Computed values

Calculations on hexagonal PbCdSSe (P6<sub>3</sub>mc, No. 186) (lattice parameters set to HgCdSSe values) with HISS yield a calculated smallest valence-to-conduction band gap at the same k-point of 1.886 eV.

Calculations on monoclinic PbCd<sub>2</sub>ZnSe<sub>4</sub> (Pm, No. 6) with PET-MAD-S 1.6 (machine-learned potential) yield a softest optical mode frequency at q = 0 (negative if unstable) of 25.81 cm⁻¹.

With r²SCAN, we obtain for Ti4RuPd (P4/mmm) (-3% biaxial strain in the (001) plane, other dimensions held) a calculated energy gap of 0.00 eV.

Calculations on Ni6In2C (Fm-3m) with HSE yield a bulk modulus K of 168 GPa.

With MVS, we obtain for rhombohedral CdGaAsSe (R3m, No. 160) a calculated smallest valence-to-conduction band gap at the same k-point of 1.629 eV.

Calculations on B2 RhAl (Pm-3m) (-3% biaxial strain in the (110) plane, other dimensions held) with rev-vdW-DF2 (remark: without LO-TO splitting) yield a highest phonon wavenumber at q = 0 (without LO–TO splitting) of 337 cm⁻¹.

With HSE, we obtain for monoclinic SrCuBiTe<sub>3</sub> (P2<sub>1</sub>/m, No. 11) a calculated smallest valence-to-conduction band gap at the same k-point of 1.386 eV.

Calculations on rhombohedral Hf<sub>2</sub>WAl<sub>3</sub> (R-3m, No. 166) (-1.5% [0001] uniaxial strain) with r²SCAN (remark: without LO-TO splitting) yield a highest phonon wavenumber at q = 0 (without LO–TO splitting) of 491 cm⁻¹.

With rVV10, we obtain for In4SeS3 (Cm) (+1% biaxial strain in the (100) plane) (remark: without LO-TO splitting) a highest phonon wavenumber at q = 0 (without LO–TO splitting) of 278 cm⁻¹.

Calculations on tetragonal Mg<sub>3</sub>Ga (I4/mmm, No. 139) with r²SCAN yield a volume of 20.3 A^3/atom.

With LDA, we obtain for monoclinic Si<sub>2</sub>SeS<sub>3</sub> (P2<sub>1</sub>, No. 4) a volume of 22.5 A^3/atom.

Calculations on cubic Pb<sub>3</sub>As<sub>4</sub> (P-43m, No. 215) with HSE (remark: doubtful: it includes the strain energy of another functional's geometry) yield a ΔH<sub>f</sub> of 0.19 eV atom⁻¹.

With LDA, we obtain for BeCN2 (I-42d) (at 12 GPa) a calculated smallest valence-to-conduction band gap at the same k-point of 4.225 eV.

Calculations on monoclinic Pb<sub>4</sub>CdTe<sub>2</sub>Se<sub>3</sub> (Cm, No. 8) with r²SCAN yield an average bond length from Te to its 6 closest atoms of 3.205 angstrom and an average bond length from Se to its 6 closest atoms of 3.120 angstrom.

Calculations on tetragonal La<sub>2</sub>SbSe (P4/mmm, No. 123) with PET-OMat-S (machine-learned potential) yield a bulk modulus K of 60 GPa.

Calculations on Al5P3As2 (C2) with r²SCAN yield a ΔH<sub>f</sub> of -0.70 eV atom⁻¹.

Calculations on Nb2Pt3 (I4/mmm) with PET-OMat-S (machine-learned potential) yield a bulk modulus K of 216 GPa.

With PBE0, we obtain for CdZnSi2As4 (I-4) (+2% biaxial strain in the (100) plane, other dimensions held) a softest optical mode frequency at q = 0 (negative if unstable) of 67.23 cm⁻¹.

With MACE-MPA-0 (machine-learned potential), we obtain for tetragonal CoPtNi<sub>2</sub>GeSi (P4mm, No. 99) a highest phonon frequency at q = 0 for the cell used in the calculation of 354.6 cm⁻¹.

Calculations on trigonal In<sub>4</sub>NPAs<sub>2</sub> (P3m1, No. 156) ((10-10) biaxial strain, ε = +3%) with GGA-PBEsol yield a volume of 24.8 A^3/atom.

Calculations on cubic Ba<sub>2</sub>InPO<sub>6</sub> (Fm-3m, No. 225) with GGA-PBEsol yield a softest optical mode frequency at q = 0 (negative if unstable) of 139.0 cm⁻¹.

Calculations on orthorhombic Ti<sub>4</sub>Pt<sub>3</sub>Cu (Pmmm, No. 47) with r²SCAN yield a N(E) within ~0.2 eV of E<sub>F</sub> of 1.051 states/eV per atom.

Calculations on monoclinic BeCu<sub>2</sub>Br<sub>3</sub>Cl (Cm, No. 8) with GGA-PBEsol yield a longitudinal sound speed in the polycrystalline material of 3.312 km s⁻¹, an aggregate shear-wave velocity V<sub>S</sub> of 1.751 km s⁻¹ and an elastic Debye temperature θ<sub>D</sub> of 207.8 K.

With r²SCAN, we obtain for orthorhombic CdVO<sub>3</sub> (Cmcm, No. 63) an electron band mass of 0.88 m_0.